Computed values

DFT-r2SCAN run on CCa2CoZn (space group P4/mmm) finished: number of electrons in occupied 3d states per Co atom = 7.8, DOS-weighted average of E − E_F over occupied Co 3d states = -2.06 eV, number of electrons in occupied 3d states per Zn atom = 10, DOS-weighted average of E − E_F over occupied Zn 3d states = -7.44 eV, number of electrons in occupied 2p states per C atom = 3.8, DOS-weighted average of E − E_F over occupied C 2p states = -2.90 eV
r²SCAN+rVV10 run on AsPtS4 (space group C2/m) finished: ε_1 at 633 nm = 11, imaginary part of the relative permittivity at 633 nm = 3.4
DFT-r2SCAN run on Fe2IrNi6 (space group C2/m) finished: iron 3d density of states at the Fermi energy per eV per iron atom = 0.53, nickel 3d density of states at the Fermi energy per eV per nickel atom = 0.76, iridium 5d density of states at the Fermi energy per eV per iridium atom = 0.61
DFT-r2SCAN run on CaCoLa2Sr (space group P4/mmm) finished: λ_dip (reflectance) = 410 nm, reflectance at the dip = 51 %